DFT results

HLE16 run on SnGe3S2Te2 [Cm, No. 8] finished: calculated band gap = 0.67 eV
optB88-vdW run on W5RuIr4 [P4/mmm] (remark: doubtful: it includes the strain energy of another functional's geometry) finished: formation energy = -0.22 eV per atom
vdW-DF run on PbO [Pnma] (remark: doubtful) finished: harmonic average of the effective mass of holes over crystal directions = 1.548 m_e
PET-OMat-S (machine-learned potential) run on Sn2Zn2Y [Cmcm, No. 63], (001) surface, 8.6 Å thin film finished: specific surface energy = 0.73 J m⁻²
HSE12s run on Ni5Co4Fe4 [I4/m, No. 87], neutral iron monovacancy (V_{Fe}), calculated in a cell of 26 atoms finished: mean density of states in a window of roughly ±0.4 eV centred on E_F = 0.174 states/eV per atom, spin polarisation near the Fermi level = 19.48 %, net spin magnetisation per cell = 48.21 μ_B, largest on-site spin moment = 3.446 μ_B
GGA-PBEsol run on Hf3La2O9 [I23, No. 197] finished: formation energy = -3.40 eV per atom
AM05 run on Y3Ir2RhZn3 [P-62m], Pd substituting for Ir, 25% Pd finished: mean density of states in a window of roughly ±0.4 eV centred on E_F = 0.540 states/eV per atom
r²SCAN run on BiBaLi [P4/nmm, No. 129] finished: harmonic average of the effective mass of holes over crystal directions = 0.180 m_e
r²SCAN+D3(BJ)-ATM run on BiInO2 [R-3m, No. 166], (11-20) surface, 8.4 Å thin film finished: mean density of states in a window of roughly ±0.2 eV centred on E_F = 0.255 states/eV per atom
r²SCAN run on SnPbSSe [P21/m, No. 11], (010) surface, 4.2 Å thin film finished: valence band maximum below the vacuum level = 4.93 eV
PET-OMat-S (machine-learned potential) run on Nb2Mn2FeAl [Cmcm] finished: formation energy = -0.28 eV per atom
TPSS run on calcium titanate-type magnesium aluminate, carbon substituting for oxygen (C_{O}) (next to 3 Al), 1/24 substitution finished: net spin magnetisation per cell = 2 μ_B, largest on-site spin moment = 0.758 μ_B
HSE run on RhZnYGe2 [I-4m2, No. 119], neutral rhodium monovacancy (V_{Rh}), 25-atom cell, μ_i = μ_i(pure element) (remark: doubtful: it includes the strain energy of another functional's geometry) finished: defect formation energy = 1.84 eV
HSE run on TiAgScS4 [Imma, No. 74], antimony substituting for titanium (Sb_{Ti}), 1/4 substitution (remark: doubtful: a missing or small moment may come from starting with too little spin, or none) finished: calculated electronic gap between occupied and empty levels = 0.000 eV, net spin magnetisation per cell = 0.000 μ_B, largest on-site spin moment = 0.000 μ_B
PBEsol+D3(BJ) run on Cd2BaCs2Te4 [C2/m, No. 12] (remark: doubtful: it includes the strain energy of another functional's geometry) finished: formation energy = -0.98 eV per atom
r²SCAN run on MgLaNi4 [F-43m] finished: unit-cell parameter a = 7.075 Å; vs experiment: a = 7.179 Å (MgCu4Sn type)